## an O vacancy in amorphous InGaZnO4 (cooled at 270 K/ps), 168-atom sample no. 2
DD-PBE0 results
remark: a learned potential made the glass; not checked against measurements; corrected for the glass's own relaxation
transition level below conduction band (+2/0, between each charge's most stable site): 0.18 eV

## native cobalt oxide, modelled as wurtzite CoO(0001) with 5.7 bridging OH/nm², reaction OH* + H2 → H* + H2O, 1.40 nm² surface unit cell
rev-vdW-DF2//r²SCAN+rVV10 results
remark: not checked against measurements; this method nearly closes the oxide's gap
reaction energy (from the separated reactants to the adsorbed products): 0.00 eV
reaction energy (from the separated reactants to the separated products): 0.94 eV
reaction energy (from the separated reactants to the separated products, with the surface annealed): 0.51 eV
desorption energy of the gaseous product: 0.94 eV

## As-for-N substitution in a suspended h-BN monolayer
hybrid DFT (HSE06) results
remark: such sites, shapes and spins missed their lab check
net spin moment (charge +1): 1 μB
distance from the As atom to its nearest neighbour, B (charge +1): 2.02 Å
Bader charge of the As atom (charge +1): -0.16 e
net spin moment (charge 0): 0.0 μB
distance from the As atom to its nearest neighbour, B (charge 0): 1.99 Å
Bader charge of the As atom (charge 0): -0.27 e

## wurtzite GaN doped with 8.33% In on the cation sites, σ = 0, monodomain, single SQS configuration, Ga44In4N48
r²SCAN+rVV10 results
remark: this method missed its lab check
piezoelectric constant d33: 3.0 pm/V
piezoelectric constant d31: -1.6 pm/V
piezoelectric constant d15: -3.6 pm/V
piezoelectric constant d33,f of a clamped film (along c): 2.21 pm/V

## gas-phase dissociative electron attachment e⁻ + PH(tBu) → PH⁻ + tBu
PBE0-D3(BJ)//ωB97X-D3(BJ) results
remark: not checked against measurements
thermochemical threshold energy at 0 K: 1.52 eV

## La on Hf's site in a stack of amorphous HfO2 between TiN(001) electrodes with 5.2 more O per nm², 9.5 Å from the electrode's outer plane at interface 2, in the amorphous HfO2, at a site bonded to 7 O, 8.6×10¹³ per cm²
hybrid DFT (HSE06) results
remark: one site in one model
charge state at the electrode's Fermi level: -1 e
number of Bader electrons that the electrode gains from the defect: -0.32
length of the La atom's shortest bond, to O: 2.28 Å
Bader charge of the La atom: 2.21 e

## interstitial O in a stack of amorphous Al2O3 sandwiched between Mo(110) electrodes, with an excess of 6.2 O per nm², 3.5 Å from the outermost electrode plane at interface 1, in a-Al2O3, 8.9×10¹³ cm⁻²
DFT (r2SCAN) results
remark: one site in one model; the defect moves or rebonds away from this site; only one void was searched; not checked against measurements
formation energy at the electrode's Fermi level (against O2 molecules): -4.77 eV

## a-InGaO (In:Ga = 3:1), In atom (bonded to 6 O; 2.57 Å from the defect) at an O vacancy holding two H (charge +2; as one H on metal and a hydroxyl; the missing O was bonded to 3 In; nearest metals In at 1.8 Å, In at 2.2 Å, In at 2.3 Å, In at 3.7 Å and In at 3.7 Å)
LAK on r²SCAN geometries results
remark: such values missed their lab check, which had only other elements; a learned potential made the glass
quadrupole coupling C_Q of ¹¹⁵In: 195 MHz

## polar orthorhombic ZrO2 with Ce substituting for 6.25% of the cations, single-domain (111) epitaxial film at -2% in-plane biaxial strain, single Zr30Ce2O64 SQS, 1 ∥ long axis, 3 ∥ polarization defined relative to the fluorite phase
DFT (LDA) results
remark: not checked against measurements
elastic constant C11: 425 GPa
elastic constant C22: 401 GPa
elastic constant C33: 367 GPa
elastic constant C23: 143 GPa
elastic constant C13: 152 GPa
elastic constant C12: 190 GPa

## w-aluminum nitride, P(Al), charge +1, spin 1/2, about Cs symmetry, nucleus: Al with 4 N at 1.88 to 1.90 Å, 5.18 Å from the atom with the most spin, mean of 2 alike
PBEsol on HSE06 geometries results
remark: this charge is never the stable one; the isotropic part lacks core polarization
isotropic ²⁷Al hyperfine coupling a: 16.7 MHz
axial ²⁷Al hyperfine coupling b (A∥ = a + 2b): 0.49 MHz

## Sc(cyclo[CCHCHCHCH])* → Sc* + cyclo[CCHCHCHCH]* on Al/Sc-terminated Al3Sc(111)
harmonic transition-state theory on RPBE//rev-vdW-DF2 results
remark: the saddle has no imaginary mode on a rigid slab; the program warned about an electronic state; a much lower path may exist; DFT didn't follow the whole path
log10 of the forward rate constant in s⁻¹ (200 °C): -8.1
log10 of the forward rate constant in s⁻¹ (300 °C): -4.4
log10 of the forward rate constant in s⁻¹ (400 °C): -1.8
log10 of the backward rate constant in s⁻¹ (300 °C, per site at unit coverages): 7.5

## an O vacancy in amorphous In-Ga oxide (In:Ga = 1:2), mean over sites, Fermi level at the conduction band minimum, against ½O2
hybrid DFT (HSE06) results
remark: a learned potential made the glass; not checked against measurements
formation energy (charge +2): 3.79 eV

## gaseous MoCl2(NMe2)⁺, triplet, cation of: dichloro(dimethylamido)molybdenum
ωB97M-V//ωB97X-D3(BJ) results
remark: the singlet is spin-contaminated, so the true gap is probably about twice this
electronic energy of the singlet relative to the triplet: 0.30 eV

## a single Mo adatom on bare TiN(100)
r²SCAN+rVV10 results
remark: this method missed its lab check on metal adatoms; the program warned about an electronic state; functionals disagree on its spin
adsorption energy from the free atom (negative if bound): -1.993 eV

## a free-standing (100) film of 6 cation layers cut from antipolar orthorhombic (Pbca) Hf0.5Zr0.5O2, indexed on a 10.0 × 5.2 × 5.1 Å cell, Hf and Zr in alternate planes, with 4 H2O taken up on each face per 27 Å² cell
r²SCAN+rVV10 results
remark: this method missed its lab check
surface energy (mean of both faces, relative to the crystal and free H2O at 0 K): -1.0 J/m2
energy change from the bare film (per H2O taken up, negative if favorable): -1.338 eV

## the gas-phase dissociative ionization e⁻ + CuClBr → CuCl⁺ + Br + 2 e⁻
CCSD(T)//ωB97X-D3(BJ) results
remark: not checked against measurements
thermochemical threshold energy at 0 K: 12.14 eV